Calculations on 2H-CuInO2 (P63/mmc) with PBE0 yield a computed smallest direct gap of 3.186 eV.
With LAK, we obtain for Mn3WO6 (R3) (remark: doubtful: it includes the strain energy of another functional's geometry) a formation enthalpy of -2.25 eV/atom.